SrZnAl2S5 (P21/c)
functional: DFT-r2SCAN
formation energy: -1.49 eV per atom

Ba$_{3}$Cs$_{23}$F$_{48}$GdNi$_{4}$ (P1)
functional: r2SCAN+U
formation energy: -2.86 eV per atom

AuBaKTe (P4/nmm)
functional: DFT-r2SCAN
formation energy: -1.17 eV per atom

CoMn$_{3}$Sb$_{5}$ (P3m1)
functional: r2SCAN+rVV10
formation energy: -0.17 eV per atom

Ca$_{6}$O$_{8}$Zr (Fm-3m), ISPIN = 1
functional: DFT-r2SCAN
formation energy: -3.33 eV per atom

AlAsO$_{6}$Zn$_{2}$ (Aem2)
functional: r2SCAN+rVV10
formation energy: -2.03 eV per atom

B$_{4}$ReTa (P-6m2)
functional: DFT-r2SCAN
formation energy: -0.42 eV per atom

cesium magnesium ferrocyanide (Fm-3m)
functional: DFT-r2SCAN
formation energy: -0.41 eV per atom

BiF$_{6}$Sc$_{3}$ (Cmcm)
functional: r2SCAN+rVV10
formation energy: -3.47 eV per atom

CuRu$_{2}$Sn (Pma2)
functional: DFT-r2SCAN
formation energy: 0.02 eV per atom

BN$_{5}$Zr$_{3}$ (Pbam)
functional: DFT-r2SCAN
formation energy: -1.61 eV per atom

N$_{6}$Ta$_{3}$Ti (C2/m)
functional: DFT-r2SCAN
formation energy: -1.19 eV per atom

Ir$_{2}$O$_{6}$Ti (C2/m)
functional: DFT-r2SCAN
formation energy: -1.56 eV per atom

iron monosulfide (P321)
functional: DFT-r2SCAN
formation energy: -0.49 eV per atom
observed: FeS (α, P-62c): formation enthalpy -0.5182 eV/atom (298 K)

MgMn$_{3}$Ni$_{4}$Sb$_{4}$ (P-43m)
functional: DFT-r2SCAN
formation energy: -0.39 eV per atom

Cu2PtRuO5 (P-1)
functional: DFT-r2SCAN
formation energy: -0.83 eV per atom